First-principles data

Within r2SCAN meta-GGA, CdHg3Mg4S2Se6 [Cm] (+1% uniaxial strain along [010]) is found to have an effective mass of electrons of 0.11 m0.